low-density a-InGaZnO4 (ρ = 5.53 g/cm³), O atom (bonded to 1 In, 1 Ga and 2 Zn; to 2 Ga and 3 Zn without the defect; 2.97 Å from the defect) at interstitial H (charge +1; as a hydroxyl; nearest metals In at 2.5 Å, Zn at 2.6 Å, In at 2.6 Å, Zn at 2.7 Å and Ga at 2.9 Å) by r2SCAN (remark: such values missed their lab check; a learned potential made the glass; includes a lasting rearrangement of the glass) -> ¹⁷O QCC (C_Q) -3.20 MHz, quadrupole asymmetry parameter η 0.56